Formula  Space group  Theory  Result
CaIn4O8Y  R3m, no. 160  DFT-r2SCAN  resistivity times mean free path along worst axis 54.7 ×10⁻¹⁶ Ω m²
Pd4PtSb3Sr2  P-4m2, no. 115  DFT-r2SCAN  resistivity times mean free path along worst axis 32.1 ×10⁻¹⁶ Ω m²
CuInPt  P4/nmm, no. 129  DFT-r2SCAN  resistivity times mean free path along worst axis 11.3 ×10⁻¹⁶ Ω m²
La6Ru2Sn  C2/m  DFT-r2SCAN  resistivity times mean free path along worst axis 29.7 ×10⁻¹⁶ Ω m²
Ag3MgSc5  P6_3/mcm, no. 193  DFT-r2SCAN  resistivity times mean free path along worst axis 29.6 ×10⁻¹⁶ Ω m²; spin polarisation of current 21 %
Ga4PtRuSc2  Amm2, no. 38  DFT-r2SCAN  resistivity times mean free path along worst axis 19.3 ×10⁻¹⁶ Ω m²
Rh4Sb3ScSr2  P-4m2, no. 115  DFT-r2SCAN  resistivity times mean free path along worst axis 30.2 ×10⁻¹⁶ Ω m²
LaPd2Al10  Fmmm  DFT-r2SCAN  resistivity times mean free path along worst axis 19.7 ×10⁻¹⁶ Ω m²
InLaNiRh  Pmma, no. 51  DFT-r2SCAN  resistivity times mean free path along worst axis 14.1 ×10⁻¹⁶ Ω m²
Mg2Ni2Al  Immm  DFT-r2SCAN  resistivity times mean free path along worst axis 16.0 ×10⁻¹⁶ Ω m²
BiO8PaV2  I-4m2, no. 119  DFT-r2SCAN  resistivity times mean free path along worst axis 436 ×10⁻¹⁶ Ω m²; spin polarisation of current 100 %
Ag2BaCrSe4  I222, no. 23  r²SCAN+rVV10  resistivity times mean free path along worst axis 316 ×10⁻¹⁶ Ω m²; spin polarisation of current -12 %